Simulation summary

With DFT-PBEsol, we obtain for Cd6S4TeSe (R3) a formation enthalpy of -0.6 eV per atom.